{"formula": "cubic SrS(100) with a rhombohedral Ni₃C(011̄2) overlayer", "xc": "r2SCAN+rVV10 with HSE06 band edges", "remark": "this method failed a lab check: a barrier's change between two metals on one substrate", "barrier height ΦBn [eV]": 0.876, "barrier height ΦBp [eV]": 2.54}
{"formula": "hexagonal TaS₂(0001) on a cubic ZnS(100) substrate", "xc": "r2SCAN+rVV10", "remark": "this method failed a lab check: work of separation", "interface separation energy [J/m²]": 0.361}
{"formula": "β-(AlₓGa₁₋ₓ)₂O₃ (x = 0.125)/β-AlInₓGa₁₋ₓO₃ (x = 0.25) interface, (2̄01) orientation, at the in-plane lattice constant of β-AlIn₀.₂₅Ga₀.₇₅O₃", "xc": "a dielectric-dependent hybrid+SOC", "ΔEc (β-AlIn₀.₂₅Ga₀.₇₅O₃ relative to β-Al₀.₂₅Ga₁.₇₅O₃) [eV]": 0.472, "computed Eg(β-Al₀.₂₅Ga₁.₇₅O₃) [eV]": 5.29, "computed Eg(β-AlIn₀.₂₅Ga₀.₇₅O₃) [eV]": 5.77}
{"formula": "2D heterostructure PtSeTe/MoSe₂", "xc": "r2SCAN+rVV10 with HSE06 band edges", "ΔEc (PtSeTe relative to MoSe₂) [eV]": 0.0712}
{"formula": "cubic ZnS(110) on a cubic PbS(110) substrate", "xc": "r2SCAN+rVV10 with HSE06 band edges", "ΔEv (ZnS relative to PbS) [eV]": -1.10, "ΔEc (ZnS relative to PbS) [eV]": 1.86}
{"formula": "hexagonal ZnS(0001)A [4H polytype] with a bcc W(111) overlayer", "xc": "r2SCAN+rVV10 with HSE06 band edges", "remark": "this method failed a lab check: a barrier's change between two metals on one substrate", "barrier height ΦBn [eV]": 1.38, "barrier height ΦBp [eV]": 2.06}
{"formula": "antifluorite Ir₂P(110) on a hexagonal AlN(112̄0) substrate", "xc": "r2SCAN+rVV10", "d_min (film–substrate) [Å]": 2.11, "interface dipole barrier [eV]": 0.948}
{"formula": "TeO₃", "sg": "Cmcm, orthorhombic", "case": "carriers: electrons", "xc": "HSE06 with spin-orbit coupling where it matters, at 300 K", "conduction-band DOS effective mass from HSE06 [m0]": 0.57}
{"formula": "trigonal Ta₂C(0001) on an orthorhombic IrSi(010) substrate", "xc": "r2SCAN+rVV10", "interface separation energy [J/m²]": 5.35, "d_min (film–substrate) [Å]": 2.56, "contact potential difference (CPD) [eV]": 0.0514}
{"formula": "fcc Al(111) on a rhombohedral Ga₂O₃(0001) substrate", "xc": "r2SCAN+rVV10", "d_min (film–substrate) [Å]": 1.86, "interface dipole barrier [eV]": 0.895}
{"formula": "AlNb₂ZrC₂", "sg": "R3̄m, rhombohedral", "xc": "r2SCAN+rVV10", "interfacial adhesion work W_adh with Zn(0001) at the r²SCAN+rVV10 level [J/m²]": 3.63}
{"formula": "Y in Cu at 550 K", "xc": "r2SCAN meta-GGA", "free energy of solute segregation to grain boundaries [eV]": -1.44, "GB segregation energy at the energetically preferred site [eV]": -1.65, "volume misfit of the solute atom [Å³]": 16.6}